m-HfO2, beryllium incorporated on the hafnium sublattice (Be_{Hf}), net spin 1 μB at charge -1 and 0 μB at charge -2; DD-r²SCAN (remark: it has rearranged away from the named sites; one charge is never the lowest (negative U); such values missed their lab check); vertical emission energy if radiative (electron capture at charge -1) 3.65 eV